Calculations on CrAl2 (space group P6/mmm, hexagonal) with r2SCAN meta-GGA yield a volume of 13.5 Å³/atom.